Task: estimate the HSE result for Rb2CdZn2GeTe6 [P212121].
Answer: theoretical Eg (direct) 0.62 eV

Task: estimate the r²SCAN result for the (110) surface plane of zinc iron selenide (Zn3FeSe4) [Pmm2] (remark: perhaps lowered by a distortion).
Answer: γ_surf 0.7 J/m2

Q: What does r²SCAN+rVV10 give for yttrium technetium silicide (YTc3Si2) [Cmcm]?
A: The average volume per atom is 16 Å³/atom.

Q: What does r²SCAN give for CuHgInTe4Zn [I-4] (temperature: 300)?
A: The lattice contribution to the thermal conductivity at 300 K, maximized over direction (Boltzmann equation, r2SCAN functional) is 2.55 W/m-K, the lattice contribution to the thermal conductivity at 300 K (directional average, single isotope per element, r2SCAN + BTE) is 2.46 W/m-K, the 4-phonon to total scattering rate ratio for heat-carrying modes (phonon BTE, r2SCAN, 300 K) is 21.5 %, the κ-weighted median phonon MFP (r2SCAN, BTE, 300 K) is 102.3 nm, the κ_lat along the a axis at 300 K from the phonon Boltzmann equation in r2SCAN is 2.55 W/m-K and the b-axis κl at T = 300 K obtained by solving the BTE with the r²SCAN functional is 2.55 W/m-K.

Q: What does Boltzmann equation in r²SCAN give for Tl3VSe4 [I-43m] (temperature: 300)?
A: The mean ratio of phonon line width to phonon frequency at 300 K (DFT-BTE, r2SCAN) is 11.80 %.

Q: What does r²SCAN+rVV10 give for Bi2MnTe4 (manganese bismuth telluride) [R-3m]?
A: The κ-weighted median phonon MFP (r2SCAN, BTE, 300 K) is 15.0 nm and the 4-phonon to total scattering rate ratio for heat-carrying modes (phonon BTE, r2SCAN, 300 K) is 9.1 %.

Task: estimate the r²SCAN result for lithium nickel rhodium hydride (Li2Ni6RhH9) [P-31m].
Answer: formation energy from the elements -0.1 eV per atom

Task: estimate the r²SCAN result for calcium indium oxide (Ca3InO4) [Pm-3m].
Answer: theoretical bandgap 0.0 eV

Q: What does GGA-PBEsol give for Mg10N [R-3m]?
A: The phonon-limited electrical resistivity at 300 K in the lowest-resistivity direction is 7.30 μΩ-cm, the resistivity anisotropy ρ_max/ρ_min is 3.06, the phonon-limited electrical resistivity at 77 K from the Ziman formula is 1.19 μΩ-cm, the phonon-limited (1/ρ)(dρ/dT) at T = 300 K is 0.379 % per K, the Drude transport lifetime τtr at T = 300 K is 19.4 fs and the DFT-PBEsol intraband plasma frequency is 5.17 eV.

Q: What does r²SCAN+rVV10 give for Cd2HgSeTe2 [Cmc21]?
A: The volumetric mass density is 6.45 g/cc, the decomposition energy (negative if stable) is 35 meV/atom and the E_coh is 2.27 eV per atom.

Task: estimate the r²SCAN result for Al5La2O24Sr6Ta3 [R-3m].
Answer: formation energy from the elements -3.4 eV per atom

Task: estimate the HSE06 with independent particles result for silver magnesium fluoride (AgMgF5) [P-1].
Answer: Abbe value based on the HSE06 electronic structure 12.7, ε∞ (HSE06-IPA) 2.72 and HSE06 absorption coefficient at 193 nm 89.75 per μm

Task: estimate the r²SCAN+rVV10 result for Cs3I2MgNaSe2 [I-4m2].
Answer: magnetic moment 0.0 μB per atom

Task: estimate the r²SCAN result for AgNSeTh [P4/nmm].
Answer: average volume per atom 20 Å³/atom

Task: estimate the rev-vdW-DF2 result for Cl7I5Sn6 [Pmn21].
Answer: volumetric mass density 4.78 g/cc and decomposition energy (negative if stable) 5 meV/atom

Task: estimate the r²SCAN result for manganese cobalt boride (MnCoB2) [Pmn21].
Answer: formation energy from the elements -0.3 eV per atom

Task: estimate the r²SCAN result for Li2BaSiS4 [I-42m].
Answer: formation energy from the elements -1.6 eV per atom

Task: estimate the GGA-PBEsol result for titanium vanadium molybdenum carbide (Ti2VMo2C4) [P-3m1].
Answer: formation energy from the elements -0.6 eV per atom

Task: estimate the r²SCAN0 result for Al2Cs4O6 [C2/m].
Answer: high-frequency dielectric constant ε∞ 2.64, frequency of the softest optical mode at the Brillouin-zone center 43 1/cm and highest zone-centre vibrational frequency including the LO shift 937 1/cm

Task: estimate the G0W0 from r²SCAN result for LiO6TiWZn [R3].
Answer: G0W0 band narrowing at the Fermi level (r2SCAN starting point) 17 %, occupied bandwidth from G₀W₀ on top of r²SCAN 0.38 eV and Z(EF) from r2SCAN-based G0W0 0.56

Task: estimate the r²SCAN result for the (001) surface plane of cesium bismuth antimonide (Cs4BiSb3) [P21].
Answer: γ_surf 0.2 J/m2

Task: estimate the HSE06, intrinsic part, bands filled at 300 K result for lithium tin bismuth antimonide (LiSnBi2Sb) [R-3m].
Answer: spin Hall conductivity (HSE06) 300 ħ/e S/cm and σSH (HSE06, spin ∥ spin current) 124 ħ/e S/cm

Task: estimate the r²SCAN+rVV10 result for bismuth iridium telluride (BiIr2Te3) [P-3m1].
Answer: average volume per atom 25 Å³/atom

Q: What does r²SCAN+rVV10 give for schafarzikite-type zinc antimonite?
A: The volumetric mass density is 5.82 g/cc, the decomposition energy (negative if stable) is -10 meV/atom and the E_coh is 4.19 eV per atom.

Q: What does r²SCAN give for the (10-14) surface plane of lithium titanium oxide (Li2Ti4O9) [P-3c1]?
A: The γ_surf is 1.0 J/m2.

Q: What does r²SCAN give for the (010) surface plane of Zr8Re intermetallic [C2/m]?
A: The E_vac − EF is 4.1 eV.

Q: What does HSE give for As4CdMgSi2 [I-4]?
A: The κph at 300 K along the most thermally conductive direction, from the BTE at the HSE06 level is 10.95 W/m-K.

Task: estimate the r²SCAN+rVV10 result for mercury aluminum selenide (HgAl2Se2) [R-3m].
Answer: formation energy from the elements -0.6 eV per atom

Task: estimate the HSE result for Mg3VS4 [I4/mmm].
Answer: theoretical bandgap 2.9 eV

Q: What does r²SCAN+rVV10 give for the (0001) surface plane of CTe2Ti2 [R-3m]?
A: The E_vac − EF is 4.6 eV.

Q: What does r²SCAN+rVV10 give for Ge3SiTe6 [R-3]?
A: The κ_lat along the a axis at 300 K from the phonon Boltzmann equation in r2SCAN is 1.02 W/m-K, the b-axis κl at T = 300 K obtained by solving the BTE with the r²SCAN functional is 1.02 W/m-K, the lattice contribution to the c-axis thermal conductivity at 300 K from Boltzmann transport theory at the r2SCAN level is 0.54 W/m-K, the κ-weighted median phonon MFP (r2SCAN, BTE, 300 K) is 68.6 nm, the lattice contribution to the thermal conductivity at 300 K (directional average, single isotope per element, r2SCAN + BTE) is 0.86 W/m-K and the 4-phonon to total scattering rate ratio for heat-carrying modes (phonon BTE, r2SCAN, 300 K) is 7.0 %.

Q: What does r²SCAN give for the (331) surface plane of Pt7Ga intermetallic [Fm-3m]?
A: The γ_surf is 1.8 J/m2.